First-principles data

Au2Ti [I4/mmm, #139], (101) surface, 12.7 Å slab
functional: vdW-DF2
net magnetic moment: 0.20 μB per atom

AuPd5V2 [I4/mmm, #139]
functional: HSE06 hybrid DFT
remark: not the ground state
net magnetic moment: 0.48 μB per atom